Calculated properties

Hg₆Si₂O₇ [C2/m, no. 12]
functional: DFT-r2SCAN
distance between the nearest silicon and oxygen atoms: 1.62 Å
distance between the nearest mercury and oxygen atoms: 2.13 Å